Calculated properties

Task: estimate the r2SCAN+U+rVV10 result for MnBaH2Cl8 [C2/m, monoclinic].
Answer: formation energy -1.3 eV/atom

Q: What does DFT-HSE06 give for C17H15BrOS [P21]?
A: The calculated band gap is 3.3 eV.

Task: estimate the r2SCAN+rVV10 result for Pt2K3RbAs2 [Pm, monoclinic].
Answer: field gradient Vzz (Rb) -4.81 ×10²¹ V/m², field gradient's asymmetry (Rb) 0.29, quadrupole coupling size (Rb) 15.5 MHz and highest NQR line (Rb) 7.86 MHz

Task: estimate the DFT-r2SCAN result for Pd2SrSb2 [P4/nmm, tetragonal].
Answer: calculated band gap with spin-orbit coupling 0.00 eV
Experimentally, Pd2SrSb2 (P4/nmm) has a band gap of 0 eV (CaBe2Ge2 type, a metal, no gap).

Q: What does DFT-r2SCAN give for FeLaSb2 [Pmma, orthorhombic]?
A: The electrons per atom (filled shells, La 5d) is 2.2, the band centre from the Fermi level (filled shells, La 5d) is -2.81 eV, the electrons per atom (filled shells, La 4f) is 0.2, the band centre from the Fermi level (filled shells, La 4f) is -1.79 eV, the electrons per atom (filled shells, Fe 3d) is 6.7 and the band centre from the Fermi level (filled shells, Fe 3d) is -3.06 eV.

Task: estimate the r2SCAN+U result for Cu2MnO5 [C2/m].
Answer: volume 13 Å³/atom

Task: estimate the DFT-r2SCAN result for RuBiCaO6 [P-31c, trigonal].
Answer: nearest neighbours (Ru–O) 1.94 Å, nearest neighbours (Bi–O) 2.13 Å and nearest neighbours (Ca–O) 2.39 Å

Q: What does DFT-r2SCAN give for In4Sn [C2/m]?
A: The mean Bader charge (In) is 0.02 e and the mean Bader charge (Sn) is -0.08 e.